{"formula": "low quartz (SiO₂)", "case": "F incorporated on the O sublattice adjacent to a H interstitial defect, charge +1, spin 1/2, about C1 symmetry, nucleus: O with 2 Si at 1.59 to 1.64 Å, 2.34 Å from the atom with the most spin", "xc": "DFT-HSE06", "remark": "this charge is never the stable one", "isotropic hyperfine parameter a for ¹⁷O [MHz]": -11.1, "b(¹⁷O) in A∥ = a + 2b [MHz]": -10.2, "¹⁷O nuclear quadrupole coupling e²Qq/h [MHz]": -5.23, "electric field gradient asymmetry parameter": 0.33, "Voronoi spin population of the atom [electrons]": 0.052, "s-orbital spin population in the atom's PAW sphere [electrons]": 0.002}